Computed values

## orthorhombic RbKPdP2(150) surface [No. 63]
r2SCAN+rVV10 results
remark: may be polar
surface formation energy: 0.48 J/m^2

## monoclinic Tb2Fe17C(100) surface [No. 12]
r²SCAN results
surface formation energy: 2.19 J/m^2

## monoclinic Tl2Sb2O(PO4)2(012) surface [No. 14]
GGA-PBEsol results
surface formation energy: 0.17 J/m^2

## rhombohedral Ni4Be3Si2(01-12) surface [No. 166], spin-paired calculation
GGA-PBEsol results
surface formation energy: 2.22 J/m^2

## HfTa2N [Immm], (010) surface
r2SCAN+rVV10 results
surface formation energy: 2.38 J/m^2

## hexagonal PtBe4Al(11-20) surface [No. 187]
r²SCAN results
surface formation energy: 1.64 J/m^2

## tetragonal Cu6Be6Zn(110) surface [No. 139]
r²SCAN results
surface formation energy: 1.85 J/m^2

## orthorhombic SnONH(410) surface [No. 62]
r2SCAN+rVV10 results
surface formation energy: 1.49 J/m^2

## CsNa8Br [P4mm], (001) surface
r2SCAN+rVV10 results
surface formation energy: 0.16 J/m^2

## tetragonal Zr2SnGeTe2(001) surface [No. 129]
r²SCAN results
surface formation energy: 0.26 J/m^2

## RuAsSe [Pc], (100) surface
r2SCAN+rVV10 results
remark: may be polar
surface formation energy: 1.21 J/m^2

## rhombohedral K2Sr6Cd7Ge39(0001) surface [No. 146]
r2SCAN+rVV10 results
surface formation energy: 0.78 J/m^2

## orthorhombic Sr5As4(001) surface [No. 64]
r2SCAN+rVV10 results
surface formation energy: 0.67 J/m^2

## orthorhombic Mn2Pd5Sn(041) surface [No. 55]
r²SCAN results
surface formation energy: 1.35 J/m^2

## monoclinic AgSi2P3(11-1) surface [No. 9]
r2SCAN+rVV10 results
remark: may be polar
surface formation energy: 0.90 J/m^2

## rhombohedral LiVO3(10-14) surface [No. 148]
r2SCAN+rVV10 results
surface formation energy: 0.64 J/m^2

## FeB-type HfB [Pnma], (101) surface
r²SCAN results
surface formation energy: 2.62 J/m^2

## orthorhombic OF2(110) surface [No. 41]
r²SCAN results
surface formation energy: 0.03 J/m^2

## rhombohedral Sn7Sb2Te2(10-11) surface [No. 166]
GGA-PBEsol results
remark: perhaps lowered by a distortion
surface formation energy: 0.41 J/m^2

## SrLa4Pb2GeBi [C2/m], (13-1) surface
r²SCAN results
surface formation energy: 0.86 J/m^2

## trigonal Zr4CN3(01-13) surface [No. 156]
r²SCAN results
surface formation energy: 2.12 J/m^2

## rhombohedral Ca3Sc4O8(0001) surface [No. 166]
r²SCAN results
surface formation energy: 0.79 J/m^2

## Na3In2Hf4N8F [P3m1], (01-16) surface
r²SCAN results
surface formation energy: 1.17 J/m^2

## cubic LaRuSn3(110) surface [No. 223]
r²SCAN results
surface formation energy: 1.01 J/m^2

## K3C4S [R-3m], (0001) surface
r2SCAN+rVV10 results
surface formation energy: 0.08 J/m^2

## monoclinic Cs3BiTe3(001) surface [No. 15]
r2SCAN+rVV10 results
surface formation energy: 0.17 J/m^2

## Zr4Pd2N [Fd-3m], (210) surface
r²SCAN results
surface formation energy: 2.08 J/m^2

## cubic LiIn2S4(110) surface [No. 227]
r2SCAN+rVV10 results
surface formation energy: 0.33 J/m^2

## hexagonal Rh2Si(11-21) surface [No. 189]
r²SCAN results
surface formation energy: 1.80 J/m^2

## triclinic Sc7Ti4N12(021) surface [No. 1]
r²SCAN results
surface formation energy: 1.28 J/m^2

## tetragonal Mn3Ta2O8(100) surface [No. 88]
r²SCAN results
remark: perhaps lowered by a distortion
surface formation energy: 0.93 J/m^2

## trigonal CaSi2Se2(01-11) surface [No. 164]
r2SCAN+rVV10 results
surface formation energy: 0.74 J/m^2